Computed values

In-Ga-O in the amorphous phase (In:Ga at. ratio 1:5), O atom (bonded to 1 In and 2 Ga; 3.60 Å from the defect) at interstitial H (charge -1; as a hydroxyl; nearest metals Ga at 2.4 Å, Ga at 2.5 Å, In at 2.6 Å, Ga at 3.0 Å and Ga at 3.1 Å) by HSE06 on r²SCAN geometries (remark: such values missed their lab check; a learned potential made the glass; metals trap two of the electrons, and in HSE06 such forms are almost never as stable as charge +1) → ¹⁷O quadrupole coupling C_Q (eQV_zz/h) 6.29 MHz